DFT results

| compound | symmetry | theory | remark | energy of mixing from TaW3Mo2 and TaTi3Mo2 in the P4/mmm structure [meV/atom] |
|---|---|---|---|---|
| Ta2Ti5WMo4 | I4/mmm | DFT (PBEsol) | doubtful: the cell and its end members may not have kept one structure | 5.947 |